[r2SCAN with the gap of HSE06, with independent particles] Ba2 Bi2 Nb2 O12 Ti1 (space group R-3m): largest principal refractive index at 450 nm = 2.42
[r2SCAN with the gap of HSE06, with independent particles] yttrium iodide (YI3) (space group R-3c): largest principal refractive index at 450 nm = 2.37
[r2SCAN with the gap of HSE06, with independent particles] lutetium iodide (LuI3) (space group R-3c): largest principal refractive index at 450 nm = 2.37